DFT results

r²SCAN+rVV10 predicts that HfNb2Zr3GeSi2 (Amm2) has an electronic DOS in a window of about ±0.4 eV centered on the Fermi energy of 0.451 states/eV per atom. HISS predicts that the (11-20) surface of rhombohedral Zr2S3 (R-3) (film thickness 12.3 Å) (remark: doubtful: it includes the strain energy of another functional's geometry) has a surface energy γ of 0.81 J m-2. rVV10 gives a 2D sheet of monoclinic TaW4S8Se2 (Cm) (1L) an electronic DOS in a window of about ±0.2 eV centered on the Fermi energy of 0.261 states/eV per atom. PET-MAD-S 1.6 (machine-learned potential) gives hexagonal TiIrGe (P-62m) a bulk modulus B0 of 178 GPa. r²SCAN-L predicts that the (001) surface of monoclinic vanadium tetraphosphide (C2/m) (film thickness 19.5 Å) has a workfunction of 5.32 eV. DFT (PBEsol) gives cubic Fe6NiPtN2 (Fm-3m) (remark: doubtful: two programs disagree under PBEsol) a νH of 0.301 and a longitudinal wave velocity of the polycrystalline aggregate of 6.151 km/s. r2SCAN meta-GGA predicts that the (110) surface of Mg4GaSn5 (P4/mmm) (9.4 Å film) has a ⟨dNN⟩ of 3.096 Å, a film thickness measured between the outermost atomic centers of 7.096 Å and a minimum interatomic distance of 3.028 Å. r²SCAN+SOC gives a neutral vacancy on the carbon sublattice (VC) (site 2 of 6) in trigonal TiMoSiC3 (P3m1) (48 atoms/cell) an electronic DOS in a window of about ±0.4 eV centered on the Fermi energy of 0.201 states/eV per atom. r2SCAN meta-GGA gives orthorhombic AuSn4Sb3 (Pmn21) an electronic DOS in a window of about ±0.4 eV centered on the Fermi energy of 0.155 states/eV per atom. r2SCAN meta-GGA gives Au substituting for Mg (site 2 of 5) in Mg15Mn (P-6m2) (1 in 30) a lattice constant a of 6.292 Å, a lattice constant c of 10.04 Å, an avg. dopant–NN distance (12 neighbors) of 3.062 Å and a ΔV_atom/V_atom of -2.288 %. r²SCAN+rVV10 gives orthorhombic Zr2V3IrGa2 (Imm2) a magnetization M of 0.66 μB per atom. r2SCAN meta-GGA predicts that a neutral Mg vacancy in Mg2InN (R-3m) (28-atom cell) has an average displacement of first-nearest-neighbor atoms away from the defect site of 0.207 Å and a maximum host-atom displacement of 0.221 Å. PET-OMAD-S (machine-learned potential) predicts that the (11-20) surface of rhombohedral Hf2Te3 (R-3) (film thickness 10.3 Å) has a surface energy γ of 0.64 J m-2. HSE12 gives a slab cut parallel to the (010) plane of Hf3Pd2NiGaAl2 (t_film ≈ 12 Å, surface ∥ parent {10-10}_hex, Au replacing the outermost Pd) a workfunction of 4.31 eV. DFT (PBEsol) predicts that tetragonal RhPdZnAl (P4mm) has a bulk modulus B0 of 187 GPa. vdW-DF3-opt2 gives a neutral native gallium interstitial (Ga_{i}) in defect stannite zinc selenogallate (35 atoms per supercell, pure elements as reference) (remark: doubtful: it includes the strain energy of another functional's geometry) a formation enthalpy of 2.25 eV.